{"formula": "4H-SiC", "sg": "P63mc", "case": "Na on Si's site, 4H polytype, quasi-cubic (k) Si site, neutral, 3 unpaired electrons, 1e20 defects/cm³, averaged over directions", "xc": "HSE06 (partly with r2SCAN force constants) + T-matrix and Boltzmann transport", "remark": "the same calculation in r2SCAN missed its lab check; leaves out scattering by the defect's spin or reorientation; the change in the bonds probably reaches beyond the atoms calculated; from a small supercell, whose images affect the defect strongly", "relative decrease in lattice thermal conductivity κ_L at 300 K [%]": 61, "increase in thermal resistivity at 300 K [m K/kW]": 3.3}